| compound | space group | case | theory | remark | surface energy [J m⁻²] |
|---|---|---|---|---|---|
| TiCoAl4 | Amm2 | (010) slab, 5.9 Å thick layer | DFT-PBEsol | - | 1.77 |
| LiRuO3 | Pnma | (001) slab, 10.0 Å thick layer | HISS | doubtful: it includes the strain energy of another functional's geometry | 0.06 |
| Ta11Nb | Cmmm | (010) slab, 20.9 Å thick layer | optPBE-vdW | doubtful: it includes the strain energy of another functional's geometry | 2.46 |
| Na4UO5 | I4/m | (001) slab, 9.2 Å thick layer | MACE-MPA-0 (machine-learned potential) | - | 0.53 |